Simulation summary

crystal, space group, functional, E_form [eV per atom]
rhombohedral Al4Ge2NiY, #166, r2SCAN+rVV10, -0.56
Ag2Sb2MnSe6, C2/m, MACE-MPA-0 (machine-learned potential), -0.25